Simulation summary

We ran DFT-r2SCAN on SnIn₂Pd₂RhY₃ (#38) and found that its mean Bader charge (Y) is 1.68 e, its mean Bader charge (Rh) is -1.25 e, its mean Bader charge (Pd) is -1.53 e, its mean Bader charge (In) is -0.22 e and its mean Bader charge (Sn) is -0.31 e.

When Cd4SeS3 (R3m) is calculated with GW (G0W0 from r2SCAN), the theoretical band gap is 1.98 eV.

We ran DFT-r2SCAN on W₆VNb (#123) and found that its reflectance (450 nm) is 53 %, its reflectance (550 nm) is 54 %, its reflectance (633 nm) is 58 % and its reflectance (650 nm) is 59 %.

When RhFeS₄ (#14) is calculated with DFT-HSE06, the sizes of the largest moments within atomic spheres (Rh) is 0.50 μB and the sizes of the largest moments within atomic spheres (Fe) is 0.19 μB.

We ran DFT-r2SCAN on ScSn3 (Cmcm) and found that its electrons per atom (filled shells, Sc 3d) is 2.0, its band centre from the Fermi level (filled shells, Sc 3d) is -1.74 eV, its electrons per atom (filled shells, Sn 5s) is 1.5, its band centre from the Fermi level (filled shells, Sn 5s) is -7.28 eV, its electrons per atom (filled shells, Sn 5p) is 2.7 and its band centre from the Fermi level (filled shells, Sn 5p) is -3.10 eV.

When SrZn3Al4 (P4/mmm) is calculated with DFT-r2SCAN, the reflectance (450 nm) is 64 %, the reflectance (550 nm) is 58 %, the reflectance (633 nm) is 55 % and the reflectance (650 nm) is 53 %.

We ran r2SCAN+rVV10 on RaRb₄Cl₆ (#63) and found that its mean Bader charge (Rb) is 0.85 e, its mean Bader charge (Ra) is 1.65 e and its mean Bader charge (Cl) is -0.84 e.

When MnTl₃Cl₅ (#140) is calculated with r2SCAN+U+rVV10 shifted to the HSE06 gap, the refractive index at long wavelengths is 2.05, the electronic permittivity is 4.19, the refractive index at 589 nm is 2.12, the birefringence at long wavelengths is 0.048, the birefringence at 589 nm is 0.059 and the Abbe number is 20.

We ran DFT-r2SCAN on Al₂Fe₇ (#164) and found that its resistivity times mean free path along worst axis is 14.9 ×10⁻¹⁶ Ω m² and its spin polarisation of current is 81 %.

We ran DFT-r2SCAN on Al₃Y₅ (#140) and found that its absorption of a small sphere in water (400 to 700 nm) is 22 μm²/μm³ and its absorption of a small sphere in water (700 to 1350 nm) is 5.8 μm²/μm³.

When GaAg₆MgBa₂ (#166) is calculated with DFT-r2SCAN, the colour CIELAB (L*) is 85, the colour CIELAB (a*) is 0.00, the colour CIELAB (b*) is 13 and the colour CIELAB (C*) is 13.

We ran DFT-r2SCAN on paranatrolite (Na₂Al₂Si₃O₁₀·3H₂O) and found that its hole mass (along a) is 2.0 m_e and its hole mass (normal to the ab plane) is 33 m_e.

When HfRbH₂Cl₈ (#2) is calculated with r2SCAN+rVV10, the nearest neighbours (H–Cl) is 1.31 Å, the nearest neighbours (Hf–Cl) is 2.41 Å and the nearest neighbours (Rb–Cl) is 3.28 Å.

We ran DFT-r2SCAN on Pt₃Rh₃Ti₂ (#47) and found that its permittivity at 633 nm (ε1) is 7.7 and its permittivity at 633 nm (ε2) is 47.

We ran r2SCAN+rVV10 on C₁₈H₁₀N₂S₂ (#31) and found that its nearest neighbours (C–H) is 1.08 Å, its nearest neighbours (C–N) is 1.31 Å, its nearest neighbours (C–C) is 1.37 Å and its nearest neighbours (C–S) is 1.76 Å.

When AgRuSr₂N (#123) is calculated with DFT-r2SCAN, the permittivity at 633 nm (ε1) is -2.9 and the permittivity at 633 nm (ε2) is 9.8.